Q: What does DFT-r2SCAN give for Ga<sub>2</sub>Al<sub>3</sub>P<sub>5</sub> in C2?
A: The cell volume per atom is 20 Å3/atom.

Task: estimate the r2SCAN+D4 result for Na<sub>2</sub>TlAs in P2<sub>1</sub>/m.
Answer: cell volume per atom 26 Å3/atom

Task: estimate the PET-OMat-S (machine-learned potential) result for GaSbS2 in R-3m.
Answer: cell volume per atom 23 Å3/atom

Q: What does DFT-PBEsol give for ZrTiMo<sub>2</sub>C<sub>4</sub> in C2/m?
A: The cell volume per atom is 11 Å3/atom.

Task: estimate the r2SCAN+rVV10 result for Pt<sub>3</sub>TiTeSe<sub>7</sub> in Cm.
Answer: cell volume per atom 23 Å3/atom

Task: estimate the DFT-PBEsol result for TiRu2Pt2Al3 in P4mm.
Answer: cell volume per atom 14 Å3/atom

Q: What does DFT-r2SCAN give for Y<sub>2</sub>Ni<sub>2</sub>Sn in P2/m?
A: The cell volume per atom is 20 Å3/atom.

Task: estimate the DFT-r2SCAN result for Al3BP3As in Pmm2.
Answer: cell volume per atom 19 Å3/atom